Simulation summary

InAl6P4Sb3 in Cm was studied in HSE06, where its average bond length from Al to its 4 closest atoms equals 2.505 angstrom.